Calculations on Sc4BiTeS2 (Pmmm) with HSE06 yield a DOS within ~0.4 eV of E_F of 0.462 states/eV per atom.
Calculations on substitutional P on the O site (site 2 of 4) in orthorhombic BiIO₄ (No. 29) (sublattice concentration 1/16) with HSE06+D3(BJ) (remark: doubtful: it includes the strain energy of another functional's geometry) yield a ΔE_sub of 4.85 eV.
Calculations on CoPt2Al4 (P2/m) with PBEsol yield a DOS within ~0.4 eV of E_F of 0.223 states/eV per atom and a Pt₃Al₄–Co₃Al₄ mixing energy (R3̄m endmembers as reference) of -12.67 meV atom⁻¹.
With HSE06, we obtain for the (100) surface of TiSnSb (Fddd) (8.2 Å film) an electron work function of 4.25 eV.
With MS-PBEl, we obtain for the monoclinic IrIn (100) surface (No. 12) (17.4 Å slab) (remark: doubtful: the cells may differ in a second way, such as a distortion that only some of them made, so their differences needn't come from the stated change) an electron work function of 4.45 eV.
Calculations on substitutional S on the O site in double perovskite barium ytterbium niobate (sublattice concentration 1/18) with r2SCAN yield a ΔE_sub of 3.76 eV.
Calculations on rhombohedral RhTeS₂ (No. 166) with HSE06 yield a theoretical electronic band gap of 0.00 eV.
Calculations on a neutral missing C atom (next to 1 Hf and 5 Ta) in tetragonal HfTa₃C₄ (No. 139) (supercell of 32 atoms) with HSEsol yield a DOS within ~0.4 eV of E_F of 0.255 states/eV per atom.